Simulation summary

According to harmonic transition-state theory on r2SCAN+rVV10//rev-vdW-DF2, the reaction SiFCH3* → CH3* + SiF* on Pt(111) (remark: the same calculation in rev-vdW-DF2 missed its lab check on barriers) has a log10 of the forward rate constant in s⁻¹ at 200 °C of 7.4, a log10 of the forward rate constant in s⁻¹ at 300 °C of 8.2, a log10 of the forward rate constant in s⁻¹ at 400 °C of 8.8 and a log10 of the reverse reaction rate per site in s⁻¹ at unit coverages and 300 °C of 5.1.
According to PBEsol (partly with r2SCAN force constants) + T-matrix and Boltzmann transport, the point defect K_C in 4H-SiC [P63mc] (4H polytype, hexagonal carbon site, q = +1, 2 unpaired spins, without phonon-carrier scattering, defect density 1e20 cm⁻³, orientation-averaged) (remark: the same calculation in r2SCAN missed its lab check on dopants that give free carriers; the defect's scattering is probably a little low; leaves out scattering by the defect's spin or reorientation; from a small supercell, whose images affect the defect strongly; sensitive to a small gap between the defect's levels) has a phononic thermal conductivity k_ph at 200 K of 208 W/m-K, a phononic thermal conductivity k_ph at 400 K of 112 W/m-K and a phononic thermal conductivity k_ph at 600 K of 81.3 W/m-K.
According to r2SCAN, an O atom (bonded to 1 In and 3 Zn; 3.77 Å from the defect) at an O vacancy with one H 2.6 Å away (charge -1; as H on metal; the missing O was bonded to 2 In and 2 Zn; the metals nearest to the vacant site are In at 1.6 Å, In at 1.9 Å, Zn at 2.6 Å, Zn at 2.7 Å and Zn at 2.9 Å) in amorphous mixed oxide of indium, gallium and zinc in the atomic proportions 5:1:6 (remark: not checked against measurements; a learned potential made the glass; it may ionize in a larger cell; metals trap two of the electrons, and in HSE06 such forms are almost never as stable as charge +1; without the cell's charged background, about 0.2 eV higher per unit of positive charge; with the core hole its sign may differ) has an initial-state O 1s core-level binding energy shift relative to the O average in the defect-free film of -0.30 eV and an initial-state oxygen 1s core-electron binding energy minus that of the same atom without the defect of 0.15 eV.
According to LAK on r2SCAN geometries, an O atom (bonded to 1 Ga and 2 Zn; 3.11 Å from the defect) at an O vacancy (charge +2; the missing O was bonded to 2 Ga and 1 Zn; nearest metals Ga at 1.7 Å, Ga at 2.0 Å, Zn at 2.3 Å, Ga at 2.6 Å and Ga at 2.7 Å) in a-GaZnO (Ga:Zn = 1:1) (remark: such values missed their lab check; a learned potential made the glass) has an oxygen-17 quadrupolar coupling C_Q of 4.44 MHz.
At the r2SCAN ΔSCF on r2SCAN+rVV10 geometries level, a Zr atom (in C6H18N3Zr; bonded to 3 N, and to 2 N of the surface) of the adsorbed product of the step N-Zr(NEtMe)3* + NH3 → N-Zr(NH2)(NEtMe)2* + HNEtMe (earlier: Zr(NEtMe)4 binds at N-H and loses NEtMe as HNEtMe) on β-Si3N4 (0001) with surface densities of 6.0 nm⁻² for NH2 and 6.0 nm⁻² for NH (surface coverage 0.67 nm⁻²) (remark: its lab check passed, but had no case like this; its calibration, in a metal, may not carry over; the product may have lower forms; less sure for a transition metal in a compound) shows a Zr 3d5/2 BE (vs. E_vac of the adsorbate-free surface, one-point calibration to experiment) of 184.19 eV.
According to PBE0-D3(BJ)//ωB97X-D3(BJ), the gas-phase ionizing electron–MoF5(NiPr2) collision yielding MoF5 + NiPr2⁺ + 2e (fragment ion rearranged) (remark: not checked against measurements) has a 0 K thermochemical threshold energy of 6.53 eV.
According to RPBE, a single Al adatom at an A-type step on Al(111) with 50% Ag in the edge row, at every other site (remark: the adatom is metastable, as it's lower once it enters or rearranges the surface; the added element's arrangement is assumed) has an energy at the lower step edge relative to the terrace of -0.618 eV.
According to PBEsol (partly with r2SCAN force constants) + T-matrix and Boltzmann transport, the point defect Pd_i in diamond cubic Si [Fd-3m] (charge q = 0, n_def = 1×10²⁰ cm⁻³) (remark: the same calculation in r2SCAN missed its lab check; rough, as an atom is too loosely held to be harmonic) has a mean defect-induced phonon scattering rate at 1 THz of 14 ns⁻¹, a mean defect-induced phonon scattering rate at 1.5 THz of 38 ns⁻¹, a mean defect-induced phonon scattering rate at 2 THz of 15 ns⁻¹, a mean defect-induced phonon scattering rate at 3 THz of 44 ns⁻¹, a mean defect-induced phonon scattering rate at 4 THz of 70 ns⁻¹ and a mean defect-induced phonon scattering rate at 6 THz of 100 ns⁻¹.
According to HSE06 on r2SCAN+rVV10 geometries, magnesium-doped Hf0.75Zr0.25O2 in the polar Pca2_1 phase, Mg on 6.25% of cation sites with compensating V_O on 3.12% of O sites (cell relaxed to zero stress, single Hf23Zr7Mg2O62 SQS, all units switched together through Pbcm, oxygen penetrating the cation planes) has a computed bandgap (at the transition state) of 4.96 eV.
At the r2SCAN level, Zn0.67Mg0.33O (wurtzite), Ga content 4.17% of cation sites, compensating cation vacancies 2.08% of cation sites (zero external stress, random alloy modelled by one Zn29Mg16Ga2O48 SQS, no domain walls) (remark: the same calculation in r2SCAN+rVV10 missed its lab check) shows a piezoelectric charge constant d33 of 15.6 pm/V, a piezoelectric charge constant d31 of -7.0 pm/V, a piezoelectric charge constant d15 of -10.4 pm/V and a substrate-clamped piezoelectric response d33,f along c of 7.99 pm/V.
According to r2SCAN on r2SCAN+rVV10 geometries, a free-standing (110) film of 6 cation layers cut from rutile (P42/mnm) TiO2 (2×1 cell, bare, doped with 2 Gd for Ti and 1 O vacancy per 38 Å² cell, dopants in the second cation layer) (remark: not checked against measurements) has a solution energy (taking up bixbyite Gd2O3 and giving off rutile TiO2) of 0.482 eV per Gd and a ΔE_vac(doped) − ΔE_vac(undoped) with ΔE_vac taken as dopant-side face minus far face of 0.28 eV.
According to HSE06+D3(BJ), the S_O defect near the amorphous Al2O3/1L MoS2 interface (at a depth of 3.6 Å in amorphous Al2O3 from interface 1, 3-fold coordinated by Al) (remark: one site in one model; includes a wider rearrangement of the stack; not converged with the cell's size; this method missed its lab check) has a CTL (+2/0) referenced to the VBM of single-layer MoS2 of 0.81 eV, a (+2/0) CTL below the CBM of monolayer MoS2 of 1.31 eV, a trap energy E_T − E_V for the +2/0 transition, with respect to the a-Al2O3 valence band of 1.51 eV and a CTL (+2/0) depth below the a-Al2O3 CBM of 3.93 eV.
According to r2SCAN, GaP:Ge (F-43m, N_Ge = 3.9×10²⁰ cm⁻³, 1.56% of P sites) (periodically repeated neutral dopants, lattice constants fixed at the undoped r2SCAN values, no SOC) (remark: the same calculation in HSE06 missed its lab check) has a computed E_g(charged) − E_g(neutral) for the undoped host with as many holes in jellium of 0.012 eV, an optical effective mass for the same hole doping modelled by a uniform neutralising background instead of dopants of 0.441 m₀ and a ħω_p (unscreened, undoped host with jellium background, equal hole density) of 1.10 eV.
According to r2SCAN+rVV10, polar orthorhombic (Pca21) HfO2 with Ti on 12.5% of the cation sites ((111) film at +2% biaxial strain, one quasi-random Hf28Ti4O64 cell, uniform polarization reversal with oxygen crossing the cation planes, through Pbcm) has a volume per cation at the transition state of 32.74 Å3 and a computed bandgap (at the transition state) of 3.29 eV.
According to r2SCAN, an O atom (bonded to 3 In and 1 Zn; 2.86 Å from the defect) at interstitial H (charge +1; as a hydroxyl; nearest metals Zn at 2.3 Å, Zn at 2.3 Å, Zn at 2.6 Å, Zn at 2.9 Å and In at 3.0 Å) in a-InZnO (In:Zn = 1:1) (remark: such values missed their lab check; a learned potential made the glass) has an oxygen-17 quadrupolar coupling C_Q of 2.27 MHz and a η (EFG) of 0.64.
At the r2SCAN level, a Ga atom (bonded to 4 O; 3.53 Å from the defect) at an O vacancy (charge +2; the missing O was bonded to 1 Ga and 3 Zn; nearest metals Zn at 2.3 Å, Zn at 2.4 Å, Zn at 2.6 Å, Ga at 3.0 Å and Zn at 3.4 Å) in amorphous mixed oxide of indium, gallium and zinc in the atomic proportions 2:1:3 (remark: such values missed their lab check; a learned potential made the glass) shows a ⁷¹Ga NMR quadrupolar coupling parameter C_Q of 6.0 MHz and a η (EFG) of 0.78.